Calculated properties

r²SCAN run on CsNaBeF4 (P63) finished: formation energy = -3.27 eV per atom
PBEsol run on LuSi₂NbO₈ (I4̄m2), (100) biaxial strain, ε_∥ = +3.6%, ε_⊥ = 0 finished: energy relative to the unstrained cell = 44.40 meV/atom, mean in-plane stress, positive in tension = 17.27 GPa